r2SCAN+rVV10//rev-vdW-DF2 run on BF3 adsorbed on Mo(111) (remark: the same calculation in rev-vdW-DF2 missed its lab check on binding energies) finished: Gibbs adsorption energy within the harmonic approximation at 200 °C and 10 Pa = -0.29 eV, Gibbs adsorption energy within the harmonic approximation at 300 °C and 10 Pa = -0.04 eV, Gibbs adsorption energy within the harmonic approximation at 400 °C and 10 Pa = 0.20 eV
rev-vdW-DF2 run on adsorbed SiH3F on silicon-terminated MoSi2(10-11) (hexagonal polymorph) (remark: this method missed its lab check on binding energies) finished: Gibbs adsorption energy within the harmonic approximation at 200 °C and 10 Pa = 0.78 eV, Gibbs adsorption energy within the harmonic approximation at 300 °C and 10 Pa = 0.98 eV, Gibbs adsorption energy within the harmonic approximation at 400 °C and 10 Pa = 1.18 eV
rev-vdW-DF2 run on CHCCHCCCHCHO adsorbed on the Ru(10-11) surface (remark: this method missed its lab check on binding energies) finished: Gibbs adsorption energy within the harmonic approximation at 200 °C and 10 Pa = -5.99 eV, Gibbs adsorption energy within the harmonic approximation at 300 °C and 10 Pa = -5.63 eV, Gibbs adsorption energy within the harmonic approximation at 400 °C and 10 Pa = -5.28 eV
r2SCAN+rVV10//rev-vdW-DF2 run on HCOOH adsorbed on Ir(211) (remark: the same calculation in rev-vdW-DF2 missed its lab check on binding energies) finished: Gibbs adsorption energy within the harmonic approximation at 200 °C and 10 Pa = -0.13 eV, Gibbs adsorption energy within the harmonic approximation at 300 °C and 10 Pa = 0.11 eV, Gibbs adsorption energy within the harmonic approximation at 400 °C and 10 Pa = 0.36 eV
r2SCAN+rVV10//rev-vdW-DF2 run on Ni(CH2CHCH2)Cp adsorbed on Ni/Si-terminated NiSi(111) (remark: the same calculation in rev-vdW-DF2 missed its lab check on binding energies) finished: Gibbs adsorption energy within the harmonic approximation at 200 °C and 10 Pa = -0.70 eV, Gibbs adsorption energy within the harmonic approximation at 300 °C and 10 Pa = -0.41 eV, Gibbs adsorption energy within the harmonic approximation at 400 °C and 10 Pa = -0.12 eV
r2SCAN+rVV10//rev-vdW-DF2 run on SiH3OCH(CH3)2 adsorbed on C49 TiSi2(021) with Si termination (a < c < b setting) (remark: the same calculation in rev-vdW-DF2 missed its lab check on binding energies) finished: Gibbs adsorption energy within the harmonic approximation at 200 °C and 10 Pa = 0.70 eV, Gibbs adsorption energy within the harmonic approximation at 300 °C and 10 Pa = 0.96 eV, Gibbs adsorption energy within the harmonic approximation at 400 °C and 10 Pa = 1.21 eV
rev-vdW-DF2 run on CH3NCCH2 on the Al/Ni-terminated (110) surface of NiAl (remark: this method missed its lab check on binding energies) finished: Gibbs adsorption energy within the harmonic approximation at 200 °C and 10 Pa = -0.46 eV, Gibbs adsorption energy within the harmonic approximation at 300 °C and 10 Pa = -0.16 eV, Gibbs adsorption energy within the harmonic approximation at 400 °C and 10 Pa = 0.13 eV
optB88-vdW//rev-vdW-DF2 run on CF2O adsorbed on the Rh(111) surface (remark: the same calculation in rev-vdW-DF2 missed its lab check on binding energies) finished: Gibbs adsorption energy within the harmonic approximation at 200 °C and 10 Pa = 0.66 eV, Gibbs adsorption energy within the harmonic approximation at 300 °C and 10 Pa = 0.92 eV, Gibbs adsorption energy within the harmonic approximation at 400 °C and 10 Pa = 1.18 eV